According to ωB97M-V//ωB97X-D3(BJ), the gas-phase dissociation GaMe2(CH2SiMe3)⁺ → GaMe(CH2SiMe3)⁺ + CH3 (remark: not checked against measurements) has a dissociation energy at 0 K of 0.70 eV. At the rev-vdW-DF2 level, the C54-TiSi₂(111) slab with one S atom substituted at the Ti site 4.7 Å below its Si-terminated surface (unit cell with a < b < c, S leaves the site during geometry optimization) (remark: the clean surface is partly reconstructed) shows a height of S above the clean surface's top atoms of -5.07 Å, a displacement of S from the lattice site of 0.92 Å, a distance from S to the nearest Si of 2.17 Å, a distance from S to the nearest Ti of 2.62 Å, a Bader charge of S of -1.30 e and a largest displacement of a host atom of 0.40 Å.